monoclinic ZrO$_2$($\bar{1}$11) hydroxylated to 4.5 bridging OH/nm², reaction O-Ti(NMe2)3* + H2O → O-Ti(NMe2)2(OH)* + HNMe2 (co-reactant's ligand exchange; following O-H* + Ti(NMe2)4 → O-Ti(NMe2)3* + HNMe2; the grafted Ti is bonded to two O of the surface), 1.33 nm² cell by rev-vdW-DF2//r2SCAN+rVV10 (remark: not checked against measurements; includes a rearrangement after desorption) -> gaseous product desorption energy -0.17 eV
amorphous Si3N4 with 4.3 NH2 and 4.3 NH per nm², etch step (*N)2Si(OH)2 + H2O(g) + H2O(g) → (*N)Si(OH)3 + *NH + H2O(g) (H2O breaking the Si-N back bond, with a second H2O as the proton's relay; once the site has reacted with 1 H2O), at the Si that starts bonded to O at 1.65, O at 1.66, N at 1.74 and N at 1.74 Å, whose 1.74 Å bond breaks, 1.16 nm² cell by rev-vdW-DF2//r2SCAN+rVV10 (remark: not checked against measurements; a better way to the gas may need less; its edge-sharing tetrahedra may be unusually reactive; one patch of a glass that a learned potential made; one site of one small amorphous model; the surface is metastable, as it has a lower form) -> desorption energy of the gas-phase product 0.35 eV
hydroxylated α-cristobalite SiO$_2$(101) with 4.9 single silanols per nm², reaction O-Co(C5H5)* + HCOOH → O-Co(O2CH)* + CpH (co-reactant's ligand exchange; following O-H* + CoCp2 → O-Co(C5H5)* + CpH; the grafted Co is bonded to one O and one OH of the surface), 1.63 nm² cell by RPBE//r2SCAN+rVV10 (remark: not checked against measurements; the reference surface isn't in its lowest form) -> product desorption energy -0.16 eV
F-terminated Si(111) with one F per top-layer Si atom, etch step (*Si)SiF3 + Br(g) → *Si• + SiBrF3(g) (Br• breaking the last Si-Si back bond; once the site has reacted with 2 F2), 1.15 nm² cell by rev-vdW-DF2//r2SCAN+rVV10 (remark: not checked against measurements; an adsorbed atom starts beneath the surface) -> E$_{des}$ of the gaseous product 0.32 eV